Computed values

| Compound | Symmetry | Case | Theory | Remark | Result |
|---|---|---|---|---|---|
| cubic Ni3 Si1 | Pm-3m | Ir at the Si position | RPBE on r2SCAN geometries | not checked against measurements | defect formation energy of dissolved Ir, chemical potentials fixed by bulk Ir and bulk Si 2.73 eV |
| tetragonal Al3 Ru2 | I4/mmm | Y at the Al position, the lowest of the inequivalent sites, rich limits set by the pure elements or spontaneous vacancies, ignoring other compounds | RPBE on r2SCAN geometries | not checked against measurements | solution energy of Y under Ru-rich conditions, relative to bulk Y 0.26 eV; solution energy of Y under Al-rich conditions, relative to bulk Y 1.38 eV |
| an extra Ag atom in amorphous Si2N2O | - | charge +1, Fermi level at mid-gap, mean over cells' lowest sites | DD-PBE0 on r2SCAN geometries | not checked against measurements; a learned potential made the glass; the guest binds to a flaw of the glass in some cells | incorporation energy relative to an isolated Ag atom -0.97 eV |
| tetragonal N1 W2 | I41/amd | Fe at the N position | DFT-r2SCAN | not checked against measurements; the host's order may not be its lowest; the ideal crystal is unstable in this method | Fe impurity formation energy, referenced to bulk Fe and N2 5.09 eV |
| CaMgSi2O6 in the amorphous state | - | one H2O molecule, at one cell's lowest site, centred 2.38 Å from the nearest atom of the undisturbed glass, closest contact H to O 1.68 Å | r2SCAN on r2SCAN+rVV10 geometries | not checked against measurements; a learned potential made the glass; bonds of the glass change; for the intact gas, which may also react with the glass | incorporation energy relative to the isolated gas species (negative if bound) -1.10 eV |
| LaAlO3 in the amorphous state | - | one N2 molecule, at one cell's lowest site, centred 2.39 Å from the nearest atom of the undisturbed glass, closest contact N to Al 2.25 Å | rev-vdW-DF2 on r2SCAN+rVV10 geometries | not checked against measurements; a learned potential made the glass; bonds of the glass change | incorporation energy relative to the isolated gas species (negative if bound) 0.62 eV |
| Mo_i in amorphous Y2O3 | - | charge 0, mean over cells' lowest sites | PBEsol on r2SCAN geometries | not checked against measurements; a learned potential made the glass; the glass settled further in some cells; this method may prefer other sites | insertion energy relative to bulk Mo 3.84 eV; incorporation energy relative to an isolated Mo atom -3.27 eV |
| hexagonal C2 Si1 Ti3 | P63/mmc | interstitial vanadium atom | DFT-r2SCAN | not checked against measurements | heat of solution of V from bulk vanadium 1.88 eV |
| cubic Hf1 N1 | Fm-3m | Cl trapped at a vacancy of N, Cl next to 6 Hf and 12 N, including the vacancy's formation, Cl taken from Cl2 gas, removed N referred to the pure element | PBEsol on rescaled r2SCAN geometries | not checked against measurements | heat of solution without zero-point correction 5.14 eV; energy of solution corrected for zero-point vibrations using r2SCAN frequencies 5.18 eV |
| hexagonal Pd2 Si1 | P-62m | interstitial Ir atom | optB86b-vdW on r2SCAN geometries | not checked against measurements; it pushes an atom of Pd off its site | heat of solution of Ir from bulk iridium 0.71 eV |
| hexagonal B2 Ta1 | P6/mmm | C trapped at a vacancy of Ta, C next to 3 B, host B displaced off the lattice sites, including the vacancy's formation, C taken from diamond, removed Ta referred to the pure element | DFT-r2SCAN | not checked against measurements; the real crystal is probably full of vacancies, unlike this ideal one | heat of solution without zero-point correction 4.73 eV |
| Ag_i in amorphous Zn2SiO4 | - | charge +1, Fermi level at mid-gap, mean over cells' lowest sites | r2SCAN+rVV10 on r2SCAN geometries | not checked against measurements; a learned potential made the glass; the glass settled further in some cells | insertion energy relative to bulk Ag 0.20 eV; incorporation energy relative to an isolated Ag atom -2.97 eV |
| Mo_i in amorphous ZrO2 | - | charge 0, mean over cells' lowest sites | DD-PBE0 on r2SCAN geometries | not checked against measurements; a learned potential made the glass; an electronic state is unsure | incorporation energy relative to an isolated Mo atom -2.28 eV |
| hexagonal Al1 N1 Ti2 | P63/mmc | Ge at the Al position | DFT-r2SCAN | not checked against measurements | defect formation energy of dissolved Ge, chemical potentials fixed by bulk Ge and bulk Al -0.14 eV |
| orthorhombic Rh1 Si1 | Pnma | K at the Si position, rich limits set by the pure elements or spontaneous vacancies, ignoring other compounds | optB86b-vdW on r2SCAN geometries | not checked against measurements | solution energy of K under Rh-rich conditions, relative to bulk K 3.68 eV; solution energy of K under Si-rich conditions, relative to bulk K 5.25 eV |
| cubic C1 Zr1 | Fm-3m | Os at the C position, rich limits set by the pure elements or spontaneous vacancies, ignoring other compounds | PBEsol on r2SCAN geometries | not checked against measurements | solution energy of Os under Zr-rich conditions, relative to bulk Os 6.39 eV; solution energy of Os under C-rich conditions, relative to bulk Os 7.35 eV |